{"formula": "α-cristobalite SiO₂(101) with a single-silanol density of 4.9 nm⁻²", "case": "reaction O-AlH2(NEtMe2)* + NH3 → O-AlH(NH2)(NEtMe2)* + H2 (co-reactant's ligand exchange; following O-H* + AlH3(NEtMe2) → O-AlH2(NEtMe2)* + H2; the grafted Al is bonded to one O of the surface), simulation cell of area 1.63 nm²", "xc": "rev-vdW-DF2//r2SCAN+rVV10", "remark": "not checked against measurements", "E_ads before reaction (negative = bound) [eV]": -0.72, "ΔE from infinitely separated reactants to infinitely separated products [eV]": -0.88, "ΔE_rxn (separated reactants → separated products, best site found) [eV]": -0.93, "ΔE (separated reactants → adsorbed products, before desorption) [eV]": -0.95, "energy cost of releasing the product molecule from the surface into the gas phase [eV]": 0.07}